Computed values

r2SCAN+rVV10 predicts that Nb,N-codoped t-HfO2 (P42/nmc) with 12.5% Nb on the cation sublattice and 6.25% N on the anion sublattice (zero stress, one Hf28Nb4O60N4 special quasirandom structure (SQS)) has an average AIM (Bader) charge of Nb of 2.72 e, an average AIM (Bader) charge of Hf of 2.73 e, an average AIM (Bader) charge of O of -1.35 e and an average AIM (Bader) charge of N of -1.57 e.
r2SCAN+rVV10 gives antipolar orthorhombic (Pbca) Hf0.5Zr0.5O2 with Nb on 6.25% of the cation sites and N on 3.12% of the anion sites (stress-free, one quasi-random Hf15Zr15Nb2O62N2 cell) an average AIM (Bader) charge of Nb of 2.79 e, an average AIM (Bader) charge of Hf of 2.73 e, an average AIM (Bader) charge of Zr of 2.68 e, an average AIM (Bader) charge of N of -1.58 e and an average AIM (Bader) charge of O of -1.35 e.
DFT (r2SCAN) gives NNb (P-6m2) a mean net atomic charge of Nb from Bader (QTAIM) analysis of 1.59 e and a mean net atomic charge of N from Bader (QTAIM) analysis of -1.59 e.
r2SCAN+rVV10 predicts that Nb-doped antipolar o-ZrO2 (Pbca) with 12.5% Nb and 3.12% compensating vacancies, both as fractions of the cation sites (zero stress, one Zr27Nb4O64 special quasirandom structure (SQS)) has an average AIM (Bader) charge of Nb of 2.86 e, an average AIM (Bader) charge of Zr of 2.69 e and an average AIM (Bader) charge of O of -1.31 e.
r2SCAN+rVV10 gives antipolar orthorhombic (Pbca) Hf0.5Zr0.5O2 with Ca on 6.25% of the cation sites and Nb on 12.5% of the cation sites (stress-free, one quasi-random Hf13Zr13Nb4Ca2O64 cell) an average AIM (Bader) charge of Nb of 2.87 e, an average AIM (Bader) charge of Hf of 2.73 e, an average AIM (Bader) charge of Zr of 2.69 e, an average AIM (Bader) charge of Ca of 1.58 e and an average AIM (Bader) charge of O of -1.33 e.
r2SCAN+rVV10 gives Nb,N-codoped monoclinic Hf0.5Zr0.5O2 (P21/c) with Nb on 12.5% of cation sites and N on 6.25% of anion sites (zero stress, one Hf14Zr14Nb4O60N4 special quasirandom structure (SQS)) an average AIM (Bader) charge of Nb of 2.76 e, an average AIM (Bader) charge of Hf of 2.71 e, an average AIM (Bader) charge of Zr of 2.67 e, an average AIM (Bader) charge of O of -1.33 e and an average AIM (Bader) charge of N of -1.57 e.